Calculated properties

Crystal & Space group & Functional & Current spin polarization P (majority minus minority) [%] & Smallest principal plasma frequency [eV] & Maximum plasma frequency over all directions [eV] & ρλ product [10⁻¹⁶ Ω m²] & Minimum ρλ over the transport axes [10⁻¹⁶ Ω m²] & Resistivity–mean free path product along the least favorable axis [10⁻¹⁶ Ω m²] \\
\hline
NaHf$_{3}$N$_{4}$ & P6$_{3}$/mmc, hexagonal & DFT (r2SCAN) & 0.00 & 0.75 & 4.07 & 26.1 & 17.7 & 519.7 \\